compound, symmetry, theory, PBEsol volume at 300 K including vibrational effects [A^3/atom]
hexagonal Zr5ZnSb3, #193, "PBEsol, at 300 K with vibrations", 20.53